Relaxed structures from a DFT study of these cases:
- an O vacancy with added F near the interface of monoclinic HfO2(001) on amorphous SiO2
- an O vacancy near the interface of monoclinic HfO2(001) on amorphous SiO2

They can include metastable forms and reference structures, such as a clean host or a free molecule. Learned potentials proposed many of the starting structures, and made any amorphous part.

A periodic cell (FHf50O177Si39, charge -1), relaxed in r2SCAN:
267
Lattice="11.4649 0 0 0.1224 11.5557 0 0 0 26.6217" pbc="T T T"
O 0.597 4.08 0.049
O 10.512 1.858 0.088
O 2.913 8.652 0.083
O 3.47 11.315 0.085
O 1.223 6.732 0.21
O 7.973 8.883 0.151
O 6.108 4.151 0.281
O 2.793 2.282 0.509
O 0.61 9.303 0.496
O 7.47 0.28 0.594
O 9.699 5.257 0.596
Hf 5.703 11.408 0.635
O 5.509 7.001 0.761
Hf 3.591 6.776 0.901
Hf 10.017 9.018 0.971
Hf 0.794 2.239 1.214
Hf 7.731 4.523 1.189
Hf 9.137 0.809 1.384
Hf 4.705 3.184 1.355
Hf 2.422 10.098 1.546
Hf 0.162 5.586 1.583
O 3.6 4.907 1.736
Hf 6.847 8.013 1.684
O 1.201 0.315 1.774
O 8.304 2.719 1.777
O 5.852 9.745 1.878
O 10.661 7.365 2.01
O 5.473 1.456 2.343
O 10.137 10.707 2.396
O 0.925 3.773 2.545
O 7.769 6.175 2.453
O 3.301 8.357 2.562
O 10.821 1.758 2.734
O 8.637 8.679 2.731
O 6.3 4.047 2.803
O 1.678 6.277 2.847
O 3.849 10.972 2.791
O 3.548 2.862 3.227
O 8.148 0.579 3.266
O 10.371 5.138 3.265
O 1.252 9.741 3.267
O 5.911 7.599 3.502
Hf 0.223 0.01 3.646
Hf 7.147 2.318 3.657
Hf 2.631 4.63 3.696
Hf 9.515 6.978 3.709
Hf 4.842 9.362 3.741
Hf 3.983 1.065 4.019
Hf 1.785 7.941 4.125
Hf 8.679 10.323 4.085
Hf 10.87 3.363 4.152
Hf 6.333 5.699 4.16
O 1.943 0.8 4.408
O 6.664 10.052 4.444
O 8.86 3.054 4.493
O 4.333 5.409 4.467
O 11.239 7.575 4.57
O 5.875 1.331 5.02
O 10.556 10.562 5.043
O 1.321 3.647 5.105
O 8.233 5.937 5.114
O 3.658 8.259 5.156
O 11.158 1.478 5.34
O 4.383 10.735 5.349
O 6.604 3.794 5.378
O 2.074 6.087 5.426
O 8.957 8.398 5.375
O 3.604 2.05 5.905
O 1.373 8.983 5.924
O 8.289 11.312 5.921
O 10.506 4.376 5.974
O 5.968 6.593 6.054
Hf 1.599 1.745 6.285
Hf 8.485 4.062 6.341
Hf 10.858 8.629 6.342
Hf 6.289 10.971 6.289
Hf 3.938 6.364 6.375
Hf 9.912 0.426 6.708
Hf 5.327 2.757 6.709
Hf 3.115 9.663 6.74
Hf 0.782 5.069 6.789
Hf 7.71 7.354 6.782
O 2.144 11.456 7.043
O 8.972 2.243 7.128
O 4.364 4.535 7.133
O 6.715 9.13 7.088
O 11.317 6.86 7.231
O 6.216 1.056 7.65
O 10.887 10.286 7.644
O 1.661 3.357 7.72
O 8.583 5.657 7.771
O 4.009 7.963 7.762
O 4.786 10.53 7.932
O 0.104 1.299 7.959
O 7.021 3.633 7.994
O 2.451 5.925 8.044
O 9.355 8.203 8.03
O 8.829 0.091 8.518
O 4.288 2.439 8.547
O 2.017 9.311 8.512
O 11.166 4.715 8.636
O 6.677 7.044 8.684
Hf 7.914 1.881 8.904
Hf 5.67 8.815 8.937
Hf 1.095 11.124 8.884
Hf 3.321 4.214 8.976
Hf 10.232 6.521 9.069
Hf 4.701 0.604 9.286
Hf 0.165 2.898 9.385
Hf 7.108 5.213 9.436
Hf 9.384 9.84 9.355
Hf 2.495 7.562 9.452
O 2.705 0.269 9.677
O 7.391 9.554 9.712
O 5.097 4.902 9.844
O 9.638 2.445 9.872
O 0.529 7.115 9.912
O 6.589 0.847 10.247
O 11.263 10.141 10.202
O 2.032 3.176 10.323
O 8.971 5.387 10.413
O 4.43 7.738 10.385
O 7.334 3.297 10.543
O 5.132 10.234 10.508
O 0.465 1.002 10.564
O 2.828 5.6 10.633
O 9.691 7.93 10.716
O 4.318 1.605 11.09
O 2.107 8.842 11.111
O 8.964 10.965 11.134
O 11.254 3.859 11.277
O 6.713 6.114 11.5
Hf 2.316 1.222 11.557
Hf 9.214 3.623 11.61
Hf 4.707 5.92 11.618
Hf 7.053 10.467 11.599
Hf 0.108 8.25 11.709
Hf 6.128 2.197 11.801
Hf 10.748 11.541 11.839
Hf 3.851 9.471 11.899
Hf 1.554 4.59 12.051
O 7.518 8.76 12.348
Hf 8.404 7.024 12.366
O 3.003 11.139 12.354
O 5.009 3.858 12.465
O 1.458 6.862 12.549
O 10.982 9.831 12.701
O 9.626 1.655 12.806
O 7.2 0.666 12.876
O 2.552 2.9 12.9
O 4.002 7.712 12.992
O 7.597 3.069 13.068
O 9.36 4.923 13.111
O 5.438 10.52 13.075
O 0.673 0.646 13.176
O 10.471 7.069 13.171
O 3.289 5.391 13.255
O 4.762 1.611 13.646
Si 4.023 3.143 13.578
Si 2.711 6.88 13.573
Si 8.235 1.696 13.664
O 0.477 4.791 13.677
Si 10.584 5.591 13.967
Si 5.002 0.04 14.25
O 7.999 6.904 14.31
O 1.572 9.794 14.251
Si 0.796 11.255 14.482
O 2.275 7.371 15.045
O 4.057 3.677 15.059
O 3.891 11.01 15.073
O 10.748 10.981 15.056
O 8.183 1.639 15.283
O 6.12 0.205 15.384
Si 1.562 8.751 15.512
O 8.891 9.068 15.521
O 10.403 5.423 15.567
O 1.489 0.359 15.739
Si 8.087 7.645 15.73
O 11.469 8.576 15.871
Si 10.292 9.708 15.979
Si 6.883 1.314 16.265
O 6.603 7.873 16.294
Si 2.873 11.056 16.316
O 6 2.666 16.506
Si 4.631 3.55 16.562
O 2.392 9.535 16.671
O 8.844 6.834 16.935
O 4.823 5.057 17.091
Si 10.117 5.865 17.107
O 3.447 2.838 17.386
O 10.207 10.22 17.489
O 3.401 0.211 17.594
O 7.21 0.654 17.692
O 11.381 6.693 17.684
O 4.478 7.638 17.721
O 2.42 6.036 17.841
Si 6.029 8.181 17.784
O 6.268 9.784 17.924
Si 4.023 6.122 18.032
O 9.93 4.661 18.22
Si 3.055 1.612 18.347
O 1.484 1.619 18.675
Si 1.107 6.369 18.719
Si 7.008 10.967 18.731
O 6.661 7.388 18.994
Si 10.046 10.495 19.063
O 10.72 0.298 19.413
O 8.458 10.605 19.374
F 4.26 5.615 19.502
O 3.988 1.728 19.641
O 0.644 5.11 19.623
Si 10.679 4.338 19.668
O 1.37 7.652 19.654
Si 0.348 1.408 19.815
O 10.981 2.775 19.908
O 10.774 9.312 19.899
O 5.934 11.364 19.866
O 1.827 10.096 20.445
Si 0.752 8.87 20.491
O 7.456 5.733 20.635
Si 4.823 0.793 20.663
Si 6.944 7.392 20.678
O 9.861 4.795 20.98
O 1.139 0.967 21.185
O 5.394 6.976 21.402
O 3.661 0.021 21.532
O 5.833 1.726 21.486
Si 2.191 11.226 21.565
Si 8.415 5.026 21.674
O 5.229 4.219 21.887
O 7.773 3.569 22.134
O 0.567 8.457 22.054
Si 6.245 3.045 22.313
Si 5.084 5.774 22.387
O 3.606 5.831 23.044
O 8.56 6.005 23.001
O 1.729 10.599 23.015
Si 0.77 9.317 23.402
O 6.063 5.795 23.726
O 6.035 2.51 23.855
O 10.811 9.803 23.976
Si 7.443 6.504 24.075
O 10.146 0.703 24.326
O 1.719 4.793 24.346
O 11.337 2.973 24.404
O 7.19 8.075 24.359
Si 3.27 5.214 24.491
O 8.306 10.388 24.501
O 3.522 1.425 24.566
O 1.364 8.386 24.588
O 10.685 5.451 24.809
Si 9.83 10.763 24.8
Si 4.799 2.442 24.86
O 4.102 3.885 24.938
Si 0.38 4.369 25.061
Si 11.124 1.609 25.193
Si 7.313 9.381 25.301
O 8.075 5.939 25.512
O 1.139 1.033 25.681
O 3.522 6.251 25.663
O 5.972 10.171 25.706
Si 9.669 6.159 25.836
Si 2.776 1.081 25.964
O 10.113 7.678 26.033
Si 1.418 8.212 26.184
O 5.213 1.818 26.332
O 9.999 10.776 26.423

A periodic cell (FHf50O177Si39, charge +1), relaxed in r2SCAN:
267
Lattice="11.4649 0 0 0.1224 11.5557 0 0 0 26.6217" pbc="T T T"
O 10.495 1.842 0.11
O 0.516 4.092 0.055
O 2.888 8.658 0.09
O 7.925 8.831 0.093
O 3.449 11.341 0.083
O 1.192 6.737 0.206
O 6.161 4.18 0.31
O 2.785 2.316 0.503
O 9.591 5.314 0.478
O 0.583 9.308 0.514
O 7.45 0.25 0.627
O 5.472 7.014 0.728
Hf 5.677 11.406 0.673
Hf 3.563 6.785 0.912
Hf 9.989 9.012 0.964
Hf 0.783 2.235 1.221
Hf 7.765 4.487 1.258
Hf 9.125 0.782 1.404
Hf 4.726 3.201 1.381
Hf 2.404 10.103 1.548
Hf 0.119 5.588 1.571
O 3.606 4.914 1.744
Hf 6.819 7.994 1.673
O 1.188 0.315 1.776
O 8.303 2.678 1.82
O 5.841 9.728 1.882
O 10.62 7.351 1.999
O 5.462 1.448 2.359
O 10.128 10.683 2.407
O 0.901 3.775 2.541
O 7.738 6.165 2.474
O 3.279 8.341 2.563
O 10.812 1.744 2.744
O 8.608 8.667 2.719
O 6.285 4.016 2.832
O 1.638 6.261 2.838
O 3.847 10.961 2.781
O 3.53 2.853 3.22
O 10.295 5.101 3.207
O 8.136 0.549 3.291
O 1.24 9.73 3.272
O 5.874 7.573 3.49
Hf 7.138 2.286 3.685
Hf 2.606 4.617 3.693
Hf 9.482 6.961 3.706
Hf 4.823 9.34 3.743
Hf 0.324 11.55 3.653
Hf 3.965 1.054 4.018
Hf 10.85 3.351 4.149
Hf 1.761 7.925 4.125
Hf 8.661 10.294 4.097
Hf 6.306 5.685 4.172
O 1.929 0.78 4.407
O 8.847 3.032 4.514
O 4.309 5.387 4.48
O 6.646 10.02 4.456
O 11.216 7.532 4.581
O 5.856 1.303 5.035
O 1.296 3.63 5.097
O 8.212 5.919 5.127
O 10.542 10.537 5.059
O 3.637 8.235 5.163
O 11.138 1.459 5.343
O 6.591 3.771 5.389
O 2.053 6.07 5.433
O 8.939 8.376 5.378
O 4.361 10.71 5.354
O 3.585 2.04 5.898
O 1.352 8.968 5.921
O 8.27 11.286 5.936
O 10.488 4.394 5.963
O 5.949 6.578 6.063
Hf 1.584 1.722 6.275
Hf 8.469 4.05 6.348
Hf 10.843 8.608 6.345
Hf 6.27 10.942 6.292
Hf 3.921 6.347 6.38
Hf 9.893 0.402 6.714
Hf 5.314 2.73 6.704
Hf 3.097 9.637 6.743
Hf 0.761 5.058 6.79
Hf 7.699 7.332 6.792
O 2.13 11.431 7.05
O 8.965 2.229 7.136
O 4.353 4.513 7.139
O 6.698 9.103 7.103
O 11.342 6.867 7.289
O 6.204 1.031 7.661
O 1.633 3.342 7.703
O 10.873 10.26 7.667
O 8.57 5.638 7.797
O 3.993 7.944 7.779
O 4.771 10.504 7.942
O 0.089 1.271 7.954
O 6.997 3.615 7.993
O 9.343 8.182 8.035
O 2.44 5.896 8.066
O 8.83 0.075 8.537
O 4.259 2.402 8.531
O 1.976 9.268 8.518
O 11.145 4.698 8.652
O 6.654 7.022 8.699
Hf 7.902 1.856 8.896
Hf 5.662 8.794 8.943
Hf 1.068 11.089 8.876
Hf 3.312 4.178 8.954
Hf 10.243 6.524 9.098
Hf 4.699 0.577 9.278
Hf 0.139 2.865 9.353
Hf 7.085 5.191 9.431
Hf 9.384 9.807 9.376
Hf 2.467 7.536 9.459
O 2.703 0.199 9.674
O 7.381 9.559 9.713
O 9.621 2.427 9.876
O 5.054 4.875 9.87
O 0.527 7.049 10.047
O 6.575 0.831 10.265
O 2.029 3.107 10.275
O 11.273 10.105 10.253
O 8.952 5.407 10.45
O 4.414 7.695 10.416
O 7.317 3.289 10.524
O 5.128 10.208 10.532
O 0.45 0.967 10.55
O 2.766 5.578 10.695
O 9.672 7.965 10.704
O 4.299 1.602 11.073
O 2.142 8.763 11.134
O 8.964 10.953 11.16
O 11.262 3.778 11.278
Hf 2.312 1.136 11.51
O 6.682 6.078 11.494
Hf 9.209 3.619 11.595
Hf 4.689 5.915 11.63
Hf 7.054 10.469 11.601
Hf 6.11 2.208 11.781
Hf 0.145 8.319 11.791
Hf 10.61 0.005 11.855
Hf 3.88 9.428 11.925
Hf 1.589 4.432 11.973
Hf 8.391 7.02 12.277
O 7.487 8.738 12.326
O 3.016 11.088 12.369
O 4.929 3.849 12.535
O 9.612 1.666 12.839
O 11.005 9.885 12.784
O 7.184 0.701 12.899
O 2.502 2.809 12.856
O 7.571 3.11 13.024
O 9.423 4.857 13.128
O 10.421 7.076 13.075
O 4.145 7.726 13.105
O 5.478 10.498 13.124
O 0.683 0.654 13.175
O 3.174 5.489 13.255
O 1.434 7.536 13.258
O 0.574 5.001 13.527
O 4.749 1.561 13.602
Si 3.956 3.018 13.559
Si 8.209 1.76 13.666
Si 2.824 6.989 13.723
Si 10.621 5.638 13.889
O 7.996 6.843 14.244
Si 5.052 0.043 14.269
O 1.724 9.893 14.367
Si 0.866 11.318 14.514
O 3.728 3.438 15.062
O 3.972 11.009 15.14
O 10.877 10.949 15.18
O 8.144 1.824 15.292
O 6.113 0.384 15.424
O 2.752 7.449 15.446
O 10.536 5.488 15.505
O 9.102 8.899 15.472
Si 8.158 7.569 15.65
Si 1.737 8.901 15.638
O 1.574 0.546 15.695
O 0.216 8.541 15.949
Si 10.431 9.619 16.012
Si 6.815 1.576 16.247
O 6.701 7.969 16.221
Si 2.943 11.283 16.339
O 5.929 2.972 16.394
Si 4.497 3.781 16.431
O 4.465 5.439 16.392
O 2.433 9.782 16.817
O 8.75 6.649 16.876
Si 3.607 6.718 16.874
Si 10.117 5.811 17.037
O 4.466 7.954 17.404
O 3.514 0.582 17.505
O 10.204 10.06 17.53
O 3.549 3.258 17.616
Si 6.035 8.4 17.611
O 7.1 0.955 17.715
O 11.256 6.741 17.718
O 2.39 6.319 17.817
O 6.384 9.958 17.796
O 9.997 4.563 18.104
Si 3.14 1.899 18.394
O 1.562 1.837 18.688
Si 1.029 6.475 18.706
Si 7.014 11.181 18.663
F 5.183 5.392 18.918
O 6.49 7.622 18.961
Si 10.067 10.597 19.035
O 10.836 0.375 19.212
O 8.475 10.837 19.298
O 0.681 5.129 19.531
Si 10.711 4.345 19.582
O 4.039 1.862 19.716
O 1.232 7.732 19.664
Si 0.405 1.48 19.772
Si 6.093 6.326 19.824
O 5.894 11.395 19.805
O 10.988 2.811 19.958
O 10.701 9.482 20.031
O 7.394 5.488 20.208
Si 0.687 8.957 20.542
O 1.826 10.118 20.456
Si 4.835 0.829 20.67
O 9.806 4.907 20.805
O 1.149 0.992 21.144
O 5.222 6.665 21.147
O 3.666 0.048 21.514
O 5.92 1.672 21.511
Si 8.343 5.066 21.455
Si 2.191 11.258 21.566
O 5.191 4.125 21.905
O 7.75 3.665 22.082
O 0.547 8.496 22.085
Si 6.278 3.001 22.341
Si 4.969 5.656 22.399
O 8.329 6.279 22.552
O 3.519 5.789 23.042
O 1.716 10.646 23.015
Si 0.757 9.364 23.431
O 6.012 5.92 23.604
O 6.095 2.505 23.883
Si 7.41 6.657 23.858
O 10.788 9.833 23.981
O 7.113 8.203 24.199
O 10.119 0.717 24.338
O 11.226 3 24.414
O 1.735 4.649 24.38
Si 3.24 5.18 24.529
O 8.278 10.43 24.503
O 3.55 1.462 24.578
O 1.357 8.426 24.599
O 10.741 5.526 24.741
Si 9.803 10.784 24.816
Si 4.841 2.451 24.888
O 4.196 3.922 24.914
Si 0.34 4.367 25.063
Si 11.09 1.627 25.206
O 8.153 6.034 25.159
Si 7.267 9.419 25.278
O 1.132 1.087 25.66
Si 9.664 6.222 25.722
O 3.47 6.257 25.656
O 5.934 10.202 25.705
Si 2.77 1.114 25.963
O 10.126 7.726 25.992
Si 1.389 8.223 26.195
O 5.237 1.846 26.361
O 9.967 10.776 26.436

A periodic cell (FHf50O177Si39, net moment 1 μB), relaxed in r2SCAN:
267
Lattice="11.4649 0 0 0.1224 11.5557 0 0 0 26.6217" pbc="T T T"
O 10.488 1.828 0.107
O 0.511 4.084 0.057
O 2.867 8.647 0.089
O 7.921 8.833 0.102
O 3.446 11.327 0.084
O 1.156 6.731 0.19
O 6.159 4.177 0.296
O 2.764 2.306 0.5
O 9.623 5.309 0.514
O 0.575 9.314 0.516
O 7.444 0.247 0.627
Hf 5.664 11.411 0.72
O 5.44 7.023 0.754
Hf 3.532 6.79 0.971
Hf 9.984 9.023 0.987
Hf 0.771 2.237 1.236
Hf 7.758 4.49 1.257
Hf 9.112 0.789 1.416
Hf 4.734 3.205 1.401
Hf 0.126 5.59 1.594
Hf 2.402 10.105 1.557
O 3.608 4.901 1.738
Hf 6.814 7.985 1.689
O 1.189 0.321 1.772
O 8.307 2.686 1.808
O 5.857 9.73 1.889
O 10.619 7.356 1.992
O 5.472 1.447 2.359
O 10.127 10.69 2.394
O 0.911 3.778 2.546
O 7.742 6.167 2.466
O 3.291 8.36 2.563
O 10.81 1.75 2.745
O 8.608 8.674 2.721
O 6.289 4.019 2.82
O 1.684 6.282 2.804
O 3.866 10.976 2.764
O 3.549 2.864 3.231
O 10.324 5.122 3.23
O 8.143 0.564 3.294
O 1.25 9.746 3.272
O 5.886 7.587 3.499
Hf 0.21 0.011 3.668
Hf 7.144 2.301 3.704
Hf 2.617 4.626 3.707
Hf 9.489 6.979 3.723
Hf 4.838 9.36 3.758
Hf 3.971 1.061 4.041
Hf 1.773 7.94 4.139
Hf 8.665 10.304 4.114
Hf 10.859 3.359 4.171
Hf 6.319 5.691 4.187
O 1.936 0.794 4.405
O 8.855 3.048 4.502
O 4.319 5.404 4.464
O 6.652 10.042 4.456
O 11.227 7.567 4.555
O 5.868 1.321 5.036
O 10.551 10.562 5.047
O 1.316 3.646 5.1
O 8.225 5.938 5.118
O 3.651 8.259 5.158
O 11.152 1.479 5.343
O 4.37 10.737 5.346
O 6.6 3.788 5.377
O 2.063 6.09 5.406
O 8.951 8.398 5.371
O 3.597 2.045 5.907
O 1.364 8.98 5.919
O 8.281 11.292 5.942
O 10.5 4.381 5.97
O 5.956 6.592 6.054
Hf 1.593 1.744 6.3
Hf 6.276 10.97 6.312
Hf 8.476 4.049 6.366
Hf 3.926 6.363 6.384
Hf 10.85 8.63 6.351
Hf 9.898 0.435 6.733
Hf 5.325 2.755 6.731
Hf 0.774 5.076 6.797
Hf 7.7 7.354 6.802
Hf 3.11 9.661 6.755
O 2.141 11.452 7.043
O 8.953 2.232 7.124
O 4.354 4.533 7.12
O 6.714 9.132 7.094
O 11.318 6.868 7.226
O 6.21 1.049 7.663
O 1.655 3.359 7.711
O 10.883 10.28 7.652
O 8.584 5.652 7.774
O 4.007 7.96 7.766
O 4.78 10.522 7.936
O 0.108 1.296 7.954
O 7.006 3.631 7.978
O 2.447 5.929 8.036
O 9.352 8.199 8.033
O 4.279 2.442 8.546
O 2.006 9.303 8.509
O 8.85 0.101 8.553
O 11.185 4.737 8.633
O 6.669 7.056 8.67
Hf 1.089 11.12 8.888
Hf 7.9 1.88 8.958
Hf 3.326 4.218 8.978
Hf 5.67 8.814 8.95
Hf 10.232 6.52 9.084
Hf 4.715 0.607 9.301
Hf 0.177 2.91 9.382
Hf 7.118 5.216 9.432
Hf 9.39 9.835 9.368
Hf 2.496 7.558 9.459
O 2.712 0.238 9.68
O 7.404 9.534 9.725
O 9.649 2.543 9.783
O 5.071 4.951 9.823
O 0.531 7.12 9.926
O 6.591 0.787 10.25
O 11.276 10.124 10.219
O 2.059 3.165 10.312
O 8.968 5.437 10.433
O 4.424 7.738 10.396
O 7.238 3.404 10.508
O 5.147 10.22 10.526
O 0.461 0.997 10.555
O 2.803 5.608 10.645
O 9.7 7.941 10.732
O 4.347 1.593 11.092
O 2.116 8.845 11.115
O 8.989 10.936 11.156
O 11.271 3.833 11.273
Hf 2.344 1.2 11.528
O 6.702 6.128 11.508
Hf 9.166 3.534 11.572
Hf 4.713 5.907 11.615
Hf 7.079 10.434 11.619
Hf 0.126 8.258 11.716
Hf 6.222 2.171 11.797
Hf 10.766 11.533 11.847
Hf 3.863 9.46 11.905
Hf 1.556 4.561 12.031
Hf 8.438 6.979 12.315
O 7.551 8.723 12.368
O 3.045 11.139 12.382
O 5.041 3.854 12.471
O 1.46 6.905 12.61
O 11.037 9.839 12.743
O 7.249 0.599 12.946
O 9.685 1.629 12.856
O 2.567 2.871 12.863
O 4.016 7.723 13.031
O 7.596 3.048 13.145
O 9.342 4.902 13.071
O 5.478 10.472 13.109
O 0.721 0.651 13.164
O 10.482 7.048 13.164
O 3.294 5.392 13.277
Si 4.044 3.083 13.51
O 4.811 1.58 13.639
Si 2.728 6.881 13.595
Si 8.277 1.669 13.669
O 0.491 4.769 13.67
Si 10.578 5.544 13.9
Si 5.063 0.028 14.244
O 8.075 6.881 14.339
O 1.623 9.803 14.286
Si 0.85 11.272 14.464
O 3.95 3.547 15.03
O 2.336 7.376 15.111
O 3.96 11.004 15.103
O 10.813 11.018 15.084
O 8.246 1.631 15.309
O 6.142 0.219 15.435
O 10.396 5.358 15.521
Si 1.619 8.773 15.544
O 8.961 9.1 15.515
O 1.541 0.39 15.727
Si 8.252 7.639 15.713
O 11.532 8.621 15.964
Si 10.352 9.754 15.988
Si 6.929 1.357 16.24
Si 2.918 11.094 16.307
O 6.782 7.822 16.393
O 6.039 2.723 16.459
Si 4.639 3.528 16.457
O 2.457 9.569 16.706
O 4.837 5.122 16.825
Si 10.264 5.843 17.039
O 9.054 6.912 16.97
O 3.547 2.959 17.494
O 0.196 6.523 17.54
O 10.184 10.275 17.5
O 3.423 0.296 17.588
O 7.231 0.784 17.73
O 4.596 7.71 17.672
Si 6.125 8.336 17.736
Si 4.145 6.188 17.77
O 6.348 9.902 17.872
O 10.01 4.7 18.216
O 2.657 5.959 18.206
Si 3.084 1.679 18.359
O 1.51 1.731 18.686
Si 7.049 11.094 18.733
Si 1.183 6.364 18.788
Si 10.063 10.569 19.062
F 5.017 5.682 19.221
O 6.655 7.681 19.156
O 10.755 0.361 19.409
O 8.47 10.678 19.408
O 1.347 7.721 19.618
O 3.987 1.749 19.686
Si 10.701 4.372 19.672
O 0.649 5.175 19.735
Si 0.385 1.464 19.827
O 10.755 9.373 19.918
O 5.935 11.368 19.87
O 11.001 2.825 19.971
Si 6.234 6.502 20.12
O 7.361 5.418 20.308
O 1.828 10.133 20.445
Si 0.739 8.924 20.497
Si 4.817 0.79 20.681
O 9.782 4.865 20.919
O 1.178 1.009 21.185
O 5.366 6.807 21.422
O 5.85 1.721 21.493
O 3.674 0.005 21.552
Si 8.333 5.003 21.573
Si 2.19 11.248 21.586
O 5.225 4.203 21.941
O 0.57 8.473 22.044
O 7.742 3.598 22.156
Si 6.237 2.997 22.377
Si 4.995 5.681 22.571
O 8.253 6.234 22.639
O 1.704 10.615 23.014
O 3.509 5.821 23.097
Si 0.736 9.334 23.412
O 5.995 5.854 23.812
O 6.044 2.484 23.897
O 10.752 9.809 23.918
Si 7.383 6.638 23.984
O 7.08 8.191 24.24
O 10.118 0.694 24.323
O 11.216 2.978 24.419
O 1.691 4.664 24.364
O 8.263 10.412 24.49
O 3.523 1.441 24.587
Si 3.19 5.179 24.578
O 1.326 8.413 24.594
O 10.698 5.501 24.744
Si 9.793 10.758 24.797
Si 4.796 2.438 24.914
O 4.146 3.907 24.901
Si 0.31 4.352 25.073
Si 11.081 1.6 25.21
O 8.148 6.033 25.265
Si 7.251 9.431 25.308
O 1.119 1.05 25.645
O 3.438 6.239 25.703
O 5.921 10.217 25.72
Si 9.683 6.226 25.771
Si 2.746 1.093 25.978
O 10.13 7.738 25.986
Si 1.367 8.221 26.199
O 5.215 1.847 26.375
O 9.967 10.755 26.409
